First-principles data

HfS$_{2}$ (space group P6$_{3}$/mmc, no. 194), Ce dopant on a Hf site by r2SCAN+rVV10 with HSE06 band edges -> number of unpaired spins in charge state 0 0.00, number of unpaired spins in charge state -1 1
RbH2PO2 (space group Pnma), (001) surface, ending in 2 H over Rb by r2SCAN meta-GGA -> scalar surface stress ½ Tr f (positive if tensile) 0.1 N/m
Pt$_{2}$SnS$_{6}$ (space group C2/m, no. 12), Sm dopant on a Pt site by r2SCAN+rVV10 with HSE06 band edges (remark: further charges may be stable) -> N$_{unpaired}$ (excluding 4f, q = 0) 1, N$_{unpaired}$ (excluding 4f, q = -1) 0.00
Ti$_{2}$ZnN MAX phase (10-10), terminated by half a layer of N, with Ti$_{2}$Zn beneath by r2SCAN meta-GGA -> work function Φ 4.2 eV
Ba$_{2}$FeSbS$_{5}$ (100) (space group Pnma, no. 62), S-terminated, with Sb beneath, from the bulk band edges by HSE06 hybrid DFT -> electron affinity 4.0 eV
β-MoSi$_{2}$, Al dopant on a Si site by HSE06 hybrid DFT -> (0/-1) thermodynamic transition level above the valence band edge 0.00 eV, (0/-1) thermodynamic transition level below the conduction band edge 0.54 eV
Eu$_{2}$SiN$_{3}$ (010) (space group Cmce, no. 64), Eu-terminated, with N beneath by r2SCAN meta-GGA -> Δz of surface Eu (positive away from the slab center) -0.09 Å
Be5Te3Se2 (space group I-4m2), F on Te's site, site 4f at 0 0.5 0.64 by r2SCAN with HSE06 band edges -> ZPL energy for hole capture by the 0 charge state 1.78 eV, Franck–Condon shift for hole capture at charge 0 0.64 eV, average vibrational quantum for hole capture by a center of charge 0 40 meV, Huang–Rhys factor (lower bound) for hole capture in the 0 charge state 16.2, classical barrier for nonradiative hole capture in charge state 0 0.51 eV, E$_{em}$ (radiative h⁺ capture, initial charge 0) 1.14 eV
CaGa$_{4}$O$_{7}$ (110) (space group C2/c, no. 15), O-terminated, with Ga and O beneath by r2SCAN meta-GGA -> surface formation energy 1.3 J m-2
BaSc$_{2}$Bi$_{2}$S (100) (space group P4/mmm, no. 123), terminated by half a layer of BaScS, with ScBi$_{2}$ beneath by r2SCAN+rVV10 -> work function Φ 2.6 eV
TaTeSe (space group P3m1, no. 156) by r2SCAN+rVV10 -> area-normalized exfoliation energy 24.5 meV/Å^2, energy of exfoliation 91 meV per atom, single-layer electronic density of states at the Fermi energy 0.59 per eV per atom, vacuum level difference between the two sides of the monolayer 0.48 eV, M$_{tot}$ (monolayer) 0.42 μB per formula unit
brownmillerite-type Sr$_{2}$In$_{2}$O$_{5}$, N dopant on an O site, Wyck. 4b, frac. coords. 0.25 0.62 0.39 by HSE06 hybrid DFT -> (0/-1) thermodynamic transition level above the valence band edge 0.91 eV, (0/-1) thermodynamic transition level below the conduction band edge 1.40 eV